compound	system	theory	remark	shortest distance from the molecule's Al to the surface's Cu [Å]	shortest distance from the molecule's C to the surface's Cu [Å]	relative lengthening of the molecule's most elongated Al-C bond upon adsorption [%]
pristine Cu(111)	triethylaluminium adsorbed, 0.88 nm² surface unit cell	r2SCAN+rVV10	crowded by its periodic images	2.53	2.18	11